## Bi2NiTiO6 (R3), (11-20) surface, ending in O over half a plane of O and O, from the bulk band edges
hybrid DFT (HSE06) results
ionization potential: 6.67 eV

## Rh₅Sr₈ (Pm-3m, No. 221), (100)-oriented surface, outermost layer a half-occupied layer of Rh, subsurface 4 Sr
DFT (r2SCAN) results
work function: 3.28 eV

## cubic zinc dioxide, (210)-oriented surface, outermost layer a half-occupied layer of O, subsurface a half-occupied layer of Zn, a half-occupied layer of O, a half-occupied layer of O, a half-occupied layer of Zn, a half-occupied layer of O and O, from the bulk band edges
DFT (r2SCAN) results
electron affinity: 2.68 eV

## marcasite-type iron diselenide (Pnnm, No. 58), P dopant on a Se site (P_Se), optimal growth conditions for forming the defect
r2SCAN with HSE06 band edges results
remark: further charges may be stable
formation energy with Fermi level in mid gap: 0.54 eV

## palladium difluoride (PdF₂) (P2₁/c, No. 14)
hybrid DFT (HSE06) results
theoretical layer band gap: 3.08 eV

## Co₃Ge₄ (C2/m, No. 12), (010)-oriented surface, outermost layer Co₃Ge₄, subsurface Co₃Ge₄
DFT (r2SCAN) results
surface energy: 1.50 J/m²

## In₄AuEu (Cmcm, No. 63), (010)-oriented surface, outermost layer a half-occupied layer of In, subsurface In
DFT (r2SCAN) results
work function: 4.11 eV

## garnet Y₃Al₅O₁₂, interstitial C (Cᵢ) diffusion, q = +4
DFT (r2SCAN) results
migration barrier (in all three dimensions): 2.13 eV

## Sr₀.₂₅Ba₀.₇₅Gd₂O₄ (Pnma, No. 62), chemically disordered alloy
DFT (r2SCAN) results
energy of formation: -3.48 eV per atom

## pyrite-type magnesium ditelluride (Pa-3, No. 205), As dopant on a Te site (As_Te), optimal growth conditions for forming the defect
r2SCAN+rVV10 with HSE06 band edges results
formation energy with Fermi level in mid gap: 0.79 eV

## K2SrP4O12 (I-4), O vacancy, site 8g at 0.19 0.75 0.34
r2SCAN with HSE06 band edges results
remark: further charges may be stable
zero phonon line (electron capture at charge +2): 4.93 eV
relaxation energy (electron capture at charge +2): 3.63 eV
mean phonon energy (electron capture at charge +2): 25 meV
lower bound on the Huang Rhys factor (electron capture at charge +2): 143.5
classical barrier to nonradiative capture (electron capture at charge +2): 0.12 eV
emission peak if radiative (electron capture at charge +2): 1.30 eV

## WYB₄ (Pbam, No. 55), H interstitial (Hᵢ), optimal growth conditions for forming the defect
r2SCAN with HSE06 band edges results
formation energy with Fermi level at valence band top (charge +1): 1.36 eV
formation energy with Fermi level at valence band top (charge 0): 1.78 eV